Simulation summary

baddeleyite-type HfO2, Ca_Hf–Ta_Hf complex, charge 0, spin 1/2, about C1 symmetry, nucleus: Ta with 7 O at 1.87 to 2.24 Å, part of the defect, 3.85 Å from the atom with the most spin | r²SCAN on HSE06 geometries (remark: transition-metal guests' couplings missed their lab check; this charge is never the stable one; the isotropic part lacks core polarization; in a test radical the isotropic part was over 25% off the all-electron value) | ¹⁸¹Ta anisotropic hyperfine parameter b (A∥ = a + 2b): 0.11 MHz